We ran hybrid DFT (HSE06) on the O-O pair (O_{C}–O_{C}) in 4H-carborundum (4H polytype, charge +1, spin 1/2, on the hexagonal site of C and the hexagonal site of C, about C1 symmetry, nucleus: C with 4 Si at 1.85 to 1.90 Å, 4.93 Å from the atom with the most spin) (remark: this charge is never the stable one) and found that its ¹³C hyperfine tensor eigenvalue with the smallest absolute value is 18.7 MHz, its A(¹³C) principal value (second largest in magnitude) is 19.0 MHz, its ¹³C hyperfine principal value Azz (largest in magnitude) is 21.9 MHz and its core-polarization correction to the ¹³C Fermi-contact hyperfine coupling is -0.42 MHz.